Task: estimate the PBE result for CsRbAu2 (Cmcm, orthorhombic).
Answer: cell volume per atom 53.0 Å3/atom

Q: What does HSE06 give for CsTlWO4 (P-3m1, trigonal)?
A: The calculated lowest direct bandgap is 5.29 eV, the ρ is 6.15 g/cm^3 and the energy above the lowest-energy combination of other phases is 20 meV/atom.

Q: What does r²SCAN+U give for LiMoP2O7 (P1)?
A: The formation energy per atom is -2.40 eV/atom.

Task: estimate the r²SCAN+U result for MnSO3F2 (Cc, monoclinic).
Answer: formation energy per atom -2.02 eV/atom

Q: What does HSE06 give for Cs2KYBr6 (P21/c)?
A: The calculated bandgap is 5.36 eV.

Task: estimate the r²SCAN+rVV10 result for GaBr (gallium(I) bromide) (Cmcm, orthorhombic).
Answer: ρ 4.70 g/cm^3, energy above the lowest-energy combination of other phases 109 meV/atom and cohesive energy 2.78 eV/atom

Q: What does HSE06 give for BeAlBO4 (R3, rhombohedral)?
A: The cell volume per atom is 8.5 Å3/atom.

Q: What does r2SCAN give for MgAuP (Pnma, orthorhombic)?
A: The ρ is 7.92 g/cm^3, the energy above the lowest-energy combination of other phases is 167 meV/atom, the cohesive energy is 3.19 eV/atom and the electronic DOS g(EF) is 0.09 per eV per atom.

Q: What does HSE06 give for RbMgTaO4 (P21/m, monoclinic)?
A: The net spin moment is 0.00 μB/atom.

Q: What does r2SCAN give for chalcopyrite beryllium silicon nitride (I-42d, tetragonal)?
A: The formation energy per atom is -1.40 eV/atom.

Task: estimate the optB86b-vdW result for MgCO3 (magnesium carbonate) (R32, rhombohedral).
Answer: calculated bandgap 4.93 eV

Task: estimate the r²SCAN+rVV10 result for CsPdBr3 (Ibam, orthorhombic).
Answer: formation energy per atom -1.07 eV/atom